Calculated properties

Compound & Symmetry & Case & Theory & Remark & Result \\
\hline
monoclinic HfO2 & P21/c & Ca on Hf's site next to Nb on Hf's site, charge -2, spin 1/2, about C1 symmetry, nucleus: O with 1 Hf at 1.98 Å, 1 Nb at 1.99 Å and 1 Ca at 2.33 Å, 1.99 Å from the atom with the most spin & r2SCAN on HSE06 geometries & the sign means little, as η is near 1 & quadrupole coupling eQVzz/h of ¹⁷O 1.87 MHz \\
homogeneous gas-phase silylation step InF₃ + SiHCl₃ → In(SiCl₃)F₂ + HF & - & - & transition-state theory with Eckart tunneling on r2SCAN-D4//ωB97X-D3(BJ) & not checked against measurements & log10 of the rate constant in cm³ molecule⁻¹ s⁻¹ (100 °C, high-pressure limit) -24.2; log10 of the rate constant in cm³ molecule⁻¹ s⁻¹ (200 °C, high-pressure limit) -22.1; log10 of the rate constant in cm³ molecule⁻¹ s⁻¹ (300 °C, high-pressure limit) -20.7; log10 of the rate constant in cm³ molecule⁻¹ s⁻¹ (400 °C, high-pressure limit) -19.7 \\
4H-silicon carbide & - & C-O pair (Cᵢ–Oᵢ), 4H polytype, charge -2, on the C site with 4 Si at 1.88 to 1.90 Å, atom: C with 1 O at 1.44 Å, 1 C at 1.47 Å and 2 Si at 1.74 to 1.88 Å, part of the defect & r2SCAN ΔSCF & such values missed their lab check & core-level C 1s binding-energy shift (relative to the mean over C's sites in the perfect crystal) -0.07 eV; initial-state part of the C 1s shift (relative to the mean over C's sites in the perfect crystal) -0.21 eV; final-state (screening) part of the C 1s shift (relative to the mean over C's sites in the perfect crystal) 0.14 eV \\
hydroxylated α-Al₂O₃(0001) surface with 15.3 bridging OH groups per nm² & - & surface O atom (bonded to H and 2 Al, and to Mg of the adsorbate; donating 2 H bonds to O; level with the adsorbate-free surface's top heavy atom; one of 3 alike) beside intact adsorbed MgCp2, surface concentration Γ = 0.73 nm⁻² & HSE06 ΔSCF on r2SCAN+rVV10 geometries & its lab check passed, but had no case like this; partly dissociated, with a bond stretched by over 18% & core-level O 1s binding energy (from the vacuum level of the adsorbate-free surface, calibrated to one measured line) 535.75 eV; core-level O 1s binding-energy shift (relative to the substrate's own line) 1.59 eV \\
Si(100)-(2×1), with one OH and one H on each dimer, and every OH on the same side of the row & - & C atom (in C5H2F6O2; bonded to 3 F and C; one of 2 alike) of reacted hexafluoroacetylacetone (enol) (inserted into a surface Si-Si bond), coverage 0.85 per nm² & r2SCAN ΔSCF on r2SCAN+rVV10 geometries & not checked against measurements; the surface is metastable, as it has a lower form; other products may be lower; less sure, as electrons probably drifted into a level that the hole pulls down & core-level C 1s binding-energy shift (relative to C bonded to 3 F and C in gaseous Hhfac, a mean over 2 such atoms) -2.58 eV; final-state (screening) part of the C 1s shift (relative to C bonded to 3 F and C in gaseous Hhfac, a mean over 2 such atoms) -1.77 eV \\
AuAl & P21/m & N at a vacancy of Au near Au on Al's site, replacing one 2e Al atom whose nearest neighbor is Au at 2.61 Å, cell with β = 92° & DFT-r2SCAN & not checked against measurements; may depend on the cell's size & formation energy relative to that of interstitial N next to a vacancy of Al, vacancy on the 2e Al site whose nearest neighbor is Au at 2.61 Å -1.10 eV \\
cubic hafnium carbide & Fm3̄m & Al-for-C substitution (Al_{C}), Δμi ≤ 0 and vacancy E_f ≥ 0 as the only bounds on the rich limits, no limits from other compounds & DFT-r2SCAN & not checked against measurements & solution energy (Hf-rich, Al from bulk Al) 3.89 eV; solution energy (C-rich, Al from bulk Al) 5.34 eV \\
clean InP (110) & - & reaction GeH4(g) → GeH3* + H* (dissociative adsorption; GeH3 goes to the In atom and H to the P atom) at two bonded surface atoms (bare In and bare P), 1.47 nm² slab cell & r2SCAN+rVV10 & this method missed its lab check on barriers & activation barrier (from the adsorbed state) 1.29 eV; transition-state energy (relative to the separated reactants) 0.92 eV; reverse barrier 1.33 eV; overall barrier (largest rise from any state to a later one) 1.29 eV \\
gas-phase reaction MoH2Cp2 + Si(NH2)4 → MoH2(NH2)Cp + Si(NH2)3(cyclo[CHCHCHCHCH]) & - & second reactant: a molecular model of an amino group; surface modeled: silicon nitride & PW6B95-D3(BJ)//ωB97X-D3(BJ) & not checked against measurements & reaction enthalpy at 298 K 270.5 kJ/mol \\
Ta2C & P-3m1 & Cr migration by the vacancy mechanism, on Ta's site, paired with a vacancy of Ta & DFT-r2SCAN & not checked against measurements; activation energies built on it missed their lab check & migration barrier (within the (001) plane) 3.29 eV; upper bound on the migration barrier (in all three dimensions) 4.83 eV; top of the highest hop in which the guest moves (above the lowest guest-vacancy pair) 2.59 eV \\
amorphous LaAlO3 & - & reaction Al-O + H2O → Al-OH + H-O of one molecule with one Al-O bond, at one 1.75 Å bond picked as typical, with the attacked Al bonded to 4 O, and the leaving O to 2 Al and 2 La at angles of 85°, 121° and 126° to the bond & rev-vdW-DF2 on r2SCAN+rVV10 geometries & not checked against measurements; a learned potential made the glass; other bonds change too; the search is unsure in glasses with a metal & energy of the molecule beside the bond before it reacts (relative to the free gas and the empty glass) 0.63 eV \\
the gas-phase addition MoO2Br2 + HCOOH → MoO(HCOO)(OH)Br2 & - & - & ωB97X-D3(BJ) & - & H-O distance (broken bond, in the product) 2.74 Å; H-O Mayer bond order (broken bond, in the product) 0.00; Mo-O distance (new bond in the product) 2.05 Å; Mo-O Mayer bond order (new bond in the product) 1.00; H-O distance (new bond in the product) 0.97 Å; H-O Mayer bond order (new bond in the product) 0.91 \\
cubic diamond (carbon) & - & substitutional Co atom (Co_{C}), charge -1, spin 1, about C3v symmetry, nucleus: Co with 4 C at 1.76 Å, part of the defect and with the most spin & DFT-HSE06 & - & net spin on the atom (in its Voronoi cell) 1.291 electrons; net s spin on the atom (in its PAW sphere) 0.006 electrons; net p spin on the atom (in its PAW sphere) 0.232 electrons; net d spin on the atom (in its PAW sphere) 1.058 electrons \\
the gas-phase dissociative ionization e⁻ + TeH(SMe) → TeH + SMe⁺ (rearranged) + 2 e⁻ & - & - & CCSD(T)//ωB97X-D3(BJ) & not checked against measurements & thermochemical threshold energy at 0 K 9.90 eV \\
α-cristobalite SiO2(101) with 4.9 single silanols per nm² & - & surface O atom (bonded to Si, and to Ni of the adsorbate; accepting an H bond from O; level with the adsorbate-free surface's top heavy atom) beside the adsorbed product of the step O-H* + Ni(iPr-amd)2 → O-Ni(iPr-amd)* + HiPr-amd (iPr-amd = N,N'-diisopropylacetamidinato), coverage 0.61 per nm² & PBEsol ΔSCF on r2SCAN+rVV10 geometries & its lab check passed, but had no case like this; the product may have lower forms & core-level O 1s binding energy (from the vacuum level of the adsorbate-free surface, calibrated to one measured line) 536.25 eV; core-level O 1s binding-energy shift (relative to the substrate's own line) -1.70 eV \\
H₂O adsorbed on the Ru(101̄5) surface with 1.8 preadsorbed Cp ligands per nm² & - & simulation cell of 1.69 nm² in the surface plane & rev-vdW-DF2 & - & net Bader charge on the adsorbate -0.03 e; work function change on adsorption 0.03 eV; highest harmonic wavenumber of the adsorbate 3450 cm-1 \\
the reactant complex of the gas-phase ligand exchange Zr(C2H5)F3 + Zn(C2H5)2 → Zr(C2H5)2F2 + Zn(C2H5)F & - & singlet & ωB97M-V//ωB97X-D3(BJ) & not checked against measurements & enthalpy at 298 K relative to the separated reactants -20.5 kJ/mol \\
amorphous In-Ga-Zn oxide (In:Ga:Zn = 3:2:1) & - & In atom (bonded to 6 O; 3.65 Å from the defect) at interstitial H (charge -1; as a hydroxyl; nearest metals Ga at 2.4 Å, In at 2.8 Å, Zn at 2.9 Å, Zn at 3.0 Å and Ga at 3.6 Å) & DFT-r2SCAN & such values missed their lab check, which had only other elements; a learned potential made the glass; it may ionize in a larger cell; metals trap two of the electrons, and in HSE06 such forms are almost never as stable as charge +1; includes a lasting rearrangement of the glass & quadrupole coupling C_Q of ¹¹⁵In -136 MHz; field-gradient asymmetry η 0.66 \\
the reaction SiH3CH3* → SiH2CH3* + H* on Si-terminated tetragonal MoSi2(112) precovered with 3.6 (Cp) per nm² & - & 1.65 nm² cell & harmonic transition-state theory on r2SCAN+rVV10//rev-vdW-DF2 & the same calculation in rev-vdW-DF2 missed its lab check on clean surfaces' barriers; the layer rearranges into a higher form than its reference, and a lower one may exist; the search may have missed a lower arrangement of the layer & log10 of the forward rate constant in s⁻¹ (200 °C) 0.6; log10 of the forward rate constant in s⁻¹ (300 °C) 2.5; log10 of the forward rate constant in s⁻¹ (400 °C) 3.8; log10 of the backward rate constant in s⁻¹ (300 °C, per site at unit coverages) 1.9; log10 of the reaction probability per collision from the gas (300 °C, if the layer doesn't block it) -10.3 \\
non-crystalline In–Ga–Zn oxide with [In]:[Ga]:[Zn] = 1:1:2 & - & O atom (neighbours Ga at 1.91 Å (which has 4 O), Zn at 1.94 Å (4 O), Zn at 1.99 Å (3 O), Zn at 2.13 Å (4 O); 2.28 Å from the defect) at an O vacancy (charge +2; the missing O was bonded to 1 Ga and 3 Zn; nearest metals Zn at 2.2 Å, Zn at 2.3 Å, Zn at 2.3 Å, Ga at 2.7 Å and Zn at 3.2 Å), broadened by 1 eV, energy scale aligned to the experimental peak of ZnO & LAK with a full core hole on r2SCAN geometries & not checked against measurements; a learned potential made the glass & peak cross-section of the O K-edge absorption (1st of 2 peaks) 1.00 Mb; peak cross-section of the O K-edge absorption (2nd of 2 peaks) 0.54 Mb \\
reaction RuF5* + H* → RuF4* + HF* on Ru/Si-terminated CsCl-type RuSi(110) precovered with 10.3 H per nm² & - & simulation cell of 0.97 nm² in the surface plane & harmonic transition-state theory on optB88-vdW//rev-vdW-DF2 & the same calculation in rev-vdW-DF2 missed its lab check on clean surfaces' barriers; the layer rearranges into a higher form than its reference, and a lower one may exist; it may split as it lands; an adsorbed state may be short-lived; the barrier may be far too high, as the path may not begin at the reactant's lowest pose; the surface itself rearranges; a lower path, on which other bonds change too, may exist; may be too fast, as any rise to the separated fragments isn't counted & log10 of the forward rate constant in s⁻¹ (200 °C, per site at unit coverages) -17.4; log10 of the forward rate constant in s⁻¹ (300 °C, per site at unit coverages) -12.3; log10 of the forward rate constant in s⁻¹ (400 °C, per site at unit coverages) -8.7 \\
Ti₃AlC(001)/monoclinic HfO₂(001)/Ti₃AlC(001) & - & O atom (bonded to 1 Al at 1.82 Å and 2 Hf at 2.06 to 2.10 Å; bonded to the added Al; 1.8 Å into the monoclinic HfO2(001) from the electrode's outer plane) at Al on Ti's site (in the electrode's outer plane) in a stack & LAK ΔSCF on r2SCAN geometries & atoms' shifts narrowly missed their lab check; one small model of the interface; the stack's own moments are left out & core-level O 1s binding-energy shift (relative to the same atom without the defect) 0.06 eV \\
amorphous InGaZnO4 with 6.9 OH per nm² & - & band of the symmetric Si-Cl stretch of Cl bonded to Si (mixed with the Si-Si stretch of Si bonded to three Cl and Si; the highest in wavenumber of 3 such; one mode per cell) at the reacting site before the step O-H* + O-Si(SiCl3)Cl2* → (O)2Si(SiCl3)Cl* + HCl (earlier: Si2Cl6 binds at O-H and loses Cl as HCl; SiCl3 = trichlorosilyl), 1.2 nm² cell & rev-vdW-DF2 & such values missed their lab check in r2SCAN+rVV10; one small patch, and a learned potential made the glass & harmonic wavenumber 586 cm-1 \\
beta-Ga2O3 & C2/m & Sr on Ga's site, charge 0, spin 1/2, on the Ga site with 6 O at a mean 2.00 Å, about C1 symmetry, nucleus: Ga with 4 O at 1.82 to 1.86 Å, 2.92 Å from the atom with the most spin & DFT-HSE06 & a lower, rearranged state exists & quadrupole coupling eQVzz/h of ⁶⁹Ga 12.7 MHz; field-gradient asymmetry η 0.56; net spin on the atom (in its Voronoi cell) -0.005 electrons; net s spin on the atom (in its PAW sphere) -0.002 electrons; net p spin on the atom (in its PAW sphere) -0.004 electrons \\